According to hybrid DFT (HSE06), In_Hf in ferroelectric orthorhombic hafnia (charge 0, spin 1/2, about C1 symmetry, nucleus: O with 2 Hf at 2.04 to 2.14 Å, 1 O at 2.32 Å and 1 In at 2.47 Å, with the most spin) (remark: a lower, rearranged state exists; the electron may be partly the host's own) has a net p spin on the atom (in its PAW sphere) of 0.456 electrons.
At the hybrid DFT (HSE06) level, a nearest-neighbor V_O–Si_Hf pair in ordered Hf0.5Zr0.5O2 (space group Pc, No. 7) (polar orthorhombic phase, Hf and Zr in alternate (001) planes, charge -1, spin 1/2, on the O site with 2 Hf and 1 Zr at a mean 2.11 Å, about C1 symmetry, nucleus: O with 1 Hf at 2.02 Å and 2 Zr at 2.03 to 2.10 Å, 3.1 Å from the atom with the most spin) shows a net p spin on the atom (in its PAW sphere) of 0.005 electrons.
At the hybrid DFT (HSE06) level, a nearest-neighbor V_O–Ga_Al pair in corundum (aluminum oxide) (charge -1, spin 1/2, about C1 symmetry, nucleus: O with 3 Al at 1.75 to 1.85 Å, 2.56 Å from the atom with the most spin) shows a net p spin on the atom (in its PAW sphere) of 0.052 electrons.